Simulation summary

formula; symmetry; case; theory; volume [Å³/atom]
orthorhombic PdAlF5; Imma; no spin; r²SCAN+rVV10; 15
tetragonal La4Al3O10; I4/mmm; -; DFT (PBE); 12